DFT results

Formula; System; Method; Remark; Result
diamond cubic Si; Bi_{Si}–H_{i} complex, most stable geometry for each charge state; DD-r2SCAN; -; "V_rel (q = 0) 16.9 Å³; formation energy sensitivity to equibiaxial tensile strain in the (001) plane for the defect with charge 0, ∂E_form/∂ε -132 meV/%; minimum ∂E_form/∂ε over orientations, uniaxial tension along [110] with lateral relaxation, charge state 0 -69 meV/%; dE_f/dε for uniaxial stress ∥ [110] (ε > 0 in tension, q = 0, max. over orientations) -55 meV/%"
reaction Zn(dmap)* → Zn* + dmap* on Cu(111); dmap: 1-dimethylamino-2-propoxide; rev-vdW-DF2; this method puts whole depositions too far uphill; ΔE_rxn (species adsorbed separately) 0.31 eV
hydroxylated monoclinic HfO2(-111), with 2.3 terminal OH and 2.3 bridging OH per nm²; Zr atom (bonded to 3 N and 5 C) of intact adsorbed ZrCp(NMe2)3, coverage 0.76 per nm²; HSE06 ΔSCF on r2SCAN+rVV10 geometries; "its lab check passed, but had no case like this; its calibration, in a metal, may not carry over; less sure for a transition metal in a compound"; Zr 3d5/2 core ionization energy (relative to the vacuum level of the surface with no adsorbate, calibrated using one experimental peak) 186.13 eV
gaseous IrH; name: iridium monohydride; PBE0-D3(BJ)//ωB97X-D3(BJ); the singlet is spin-contaminated, so the true gap is probably about twice this; singlet energy relative to the triplet (without ZPE) 0.25 eV
Q³ α-cristobalite SiO2(101) surface (4.9 SiOH nm⁻²); "loss peak (mostly the O-H stretch of hydrogen-bonded OH bonded to Si; the higher in wavenumber of 2 such) in the infrared difference spectrum (after less before, reacting groups only, field normal to the surface, 20 cm-1 line width) of the step Hf-O-H* + SiCl4 → Hf-O-SiCl3* + HCl (earlier: HfCl4 binds at O-H and loses Cl as HCl, then H2O replaces the grafted group's Cl with OH, releasing HCl (three times)), simulation cell of 1.6 nm²"; r2SCAN+rVV10; "not checked against measurements; the product may have lower forms"; equivalent single-line IR intensity of the bleach (peak-height basis, per cell) 380 km/mol
α-GaN; Al_{Ga}–V_{Ga} complex, charge -2, spin 1/2, about C1 symmetry, nucleus: Ga with 4 N at 1.92 to 1.97 Å, 1.92 Å from the atom with the most spin; DD-PBE0 on HSE06 geometries; the isotropic part lacks core polarization; "Fermi contact term for ⁶⁹Ga -97.4 MHz; b(⁶⁹Ga) (axial hf term, A∥ = a + 2b) 1.01 MHz"
polar o-Hf0.5Zr0.5O2 with 6.25% of the cations replaced by Sn; (001) film, +2% biaxial strain, Hf15Zr15Sn2O64 SQS cell, single domain, axis 1 = long axis, axis 3 ∥ P (fluorite reference); r2SCAN+rVV10; not checked against measurements; "elastic constant C11 209 GPa; elastic constant C22 364 GPa; elastic constant C33 348 GPa; elastic constant C23 104 GPa; elastic constant C13 48 GPa; elastic constant C12 58 GPa"
the reaction Rh(acac)3* + O* → Rh(acac)2* + CH3C(O)2CHC(CH3)O* on Rh(111) precovered with 5.1 O per nm²; 1.57 nm² cell, acac: acetylacetonate; rev-vdW-DF2; "the barrier may be too low, as DFT didn't follow the whole path; DFT didn't follow the whole path"; "Rh–O distance in the transition state, breaking bond 2.08 Å; length of the forming C-O bond in the transition state 2.09 Å; rigid-slab imaginary frequency at the first-order saddle point, given as a positive number 251 1/cm; net Bader charge of the adsorbate at the transition state -0.82 e; ΔE_ZPE‡ for the forward reaction -0.04 eV"